Computed values

Formula  Space group  Case  Method  Volume [Å³ per atom]
SnSi2Ge3  P3m1, no. 156  (0001) plane strained biaxially by +0.5%  DFT-PBEsol  23.8